Crystal; Symmetry; System; Theory; Calculated energy band gap [eV]; experiment
orthorhombic Mg3Y6AlIn2; No. 71; -; HSEsol; 0.0; -
monoclinic RbNaMgO2; No. 15; at 15 GPa; r²SCAN; 4.5; -
trigonal Sr2SI2; No. 164; -; DD-PBE0; 4.8; -
BaCd2; Fd-3m; -; r²SCAN; 0.0; -
orthorhombic Zn3Se2Te; No. 44; -1.5% biaxial strain in the (001) plane; HSE; 2.1; -
cubic Cu3AsSe4; No. 215; -; v2-sregTM; 0.0; Cu3AsSe4 (I-42m): band gap = 0.88 eV (298 K)
trigonal CdHgZn2Se4; No. 156; +4.5% shear strain between [11-20] and [1-100]; DD-PBE0; 0.9; -
hexagonal BaInBO3F2; No. 176; -; HSE; 5.5; -